First-principles data

compound & space group & method & E_f [eV atom⁻¹] \\
\hline
CrB4O6N & F-43m & r²SCAN+U & -2.39 \\